First-principles data

According to DFT-PBEsol, a neutral Sr_{i} center in Cu2 Sb2 Sr1 (P4/nmm) (calculated in a cell of 30 atoms) has a largest displacement of a host atom of 2.516 angstrom.
At the MACE-MPA-0 (machine-learned potential) level, a neutral V_{Ta} center in ordered Ta0.5Nb0.5N (Pmm2) (32 atoms per supercell, pure elements as reference) shows an E_f of 2.18 eV.
At the DFT (LDA) level, a sheet of 2H-SnS2 (P-3m1) (1 layer) shows a calculated E_gap of 1.38 eV. Experimentally, SnS2 (P-3m1) has a band gap of 2.27 eV (monolayer).
According to PBE+D3(BJ), Bi1 Sb1 Te3 (C2/m) has a volume of 32.4 Å³ per atom.
At the MACE-MPA-0 (machine-learned potential) level, Al1 Cd1 Cu1 Mn1 (P4mm) shows a volume of 15.0 Å³ per atom.
According to rev-vdW-DF2, a neutral S_{i} center in ordered W0.5Mo0.5S0.5Te1.5 (P3m1) (calculated in a cell of 24 atoms) has a largest displacement of a host atom of 0.323 angstrom.
According to DFT (LDA), ordered Ta1.5Nb1.5C2P (R32) has a calculated E_gap of 0.00 eV.
At the r2SCAN+rVV10 level, Ag2 Bi1 Cs2 K2 Sb1 (Pm) (remark: doubtful: it includes the strain energy of another functional's geometry) shows an enthalpy of mixing ΔH_mix from the Amm2 end members K4Ag2SbBi and Cs4Ag2SbBi of 23.09 meV atom⁻¹.
According to WC, the (100) face of Co1 Ge1 Ni1 Si1 (P21) (13.7 Å thick) has a work function of 4.66 eV.
According to PBE+D3(BJ), C2 I2 La1 Y1 (Cm) has a formation enthalpy of -1.09 eV per atom.
According to DFT-PBEsol, the (10-10) face of wurtzite SiC (film thickness: 5.3 Å, termination: H) has a z_max − z_min of the non-H nuclei in the slab of 3.505 angstrom and a shortest distance between non-H atoms of 1.873 angstrom.
At the DFT-PBE level, the (110) face of As1 Ga1 Sc2 Ta2 (F222) (11.4 Å thick) shows a γ_surf of 1.72 J/m2.
At the DFT-PBEsol level, Ge1 Hf1 O6 Sr2 (Fm-3m) shows a formation enthalpy of -2.97 eV per atom.
According to DFT-PBEsol, the (11-20) surface of Ga2CO (R3m) (8.2 Å film) has an ionization potential (IP) of 5.04 eV.
At the PBE+D3 level, C3 Ge1 Si6 Sn2 (Cm) (remark: doubtful: it includes the strain energy of another functional's geometry) shows a formation enthalpy of 0.36 eV per atom.
At the r2SCAN+rVV10 level, the (100) face of Co1 Ni1 Si4 (C2/m) (6.2 Å thick) shows a work function of 5.21 eV.
At the DFT-PBEsol level, the (10-10) face of hexagonal diamond Si (film thickness: 9.9 Å, termination: H) shows an ionization potential (IP) of 4.53 eV.
At the DFT (r2SCAN) level, a Sb_{Si} center in ordered CdGe0.5Si0.5O3 (R3) (on 1 of 4 sublattice sites) (remark: doubtful) shows a substitution energy E_sub of 5.13 eV.
According to PET-OMat-S (machine-learned potential), As3 In6 P1 Sb2 (P3m1) has a shear modulus (VRH average) of 17.53 GPa, a Hill Young's modulus E_H of 47.28 GPa, a C11 of 77.36 GPa, a C12 of 35.99 GPa, a C13 of 43.36 GPa and a C33 of 68.09 GPa.
According to DFT-PBEsol, the (11-20) face of ordered LiCd0.5Zn0.5P (R3m) (6.3 Å thick) has a calculated minimum vertical band gap of 0.906 eV.
At the DFT-PBE level, Mn1 Pd4 Zn1 (P21/m) (remark: not the ground state) shows a N(E) within ~0.4 eV of E_F of 0.435 states/eV per atom, a spin polarization near E_F of 3.24 % and a largest atomic spin magnetic moment of 3.903 μB.
According to PBE+D3(BJ), the (110) face of CsCl-type MgLa (16.8 Å thick) has a N(E) within ~0.2 eV of E_F of 1.109 states/eV per atom.
According to DFT-PBEsol, ordered AgAl0.5Ga0.5AsI (C2) has a lattice constant a of 8.617 angstrom, a lattice parameter b of 12.01 angstrom, a length of lattice vector c of 6.108 angstrom, a density of 5.281 g/cm3, a mean nearest-neighbour (NN) spacing of 2.494 angstrom and a β (conventional cell) of 134.6 °.
According to rev-vdW-DF2, a sheet of H5As3O10 (P-1) (2 layers) has a CBM effective mass of 0.62 mₑ.